DFT results

r²SCAN+rVV10 gives RP Ba4Ti3O10 (stress-free, space group Fmm2, the ideal Ruddlesden-Popper cell's axes a ≤ b) (remark: not checked against measurements) an avg. ∠M–X–M (X = anion linking MX₆ octahedra) of 174.2 ° and a maximum angular distortion of the unit cell from 90° of 0.1 °.